First-principles data

[rev-vdW-DF2] IrF6 on Si-terminated IrSi(011) (cell axes b < a < c) pre-covered with 7.6 Si/nm², periodic surface cell of 1.57 square nanometres (remark: the surface itself rearranges; an adsorbed state may be short-lived; it may split as it lands): smallest bond length between Ir of the adsorbate and Si of the surface = 2.56 angstrom, smallest bond length between F of the adsorbate and Si of the surface = 1.69 angstrom, longest Ir-F bond length in the adsorbate = 2.20 angstrom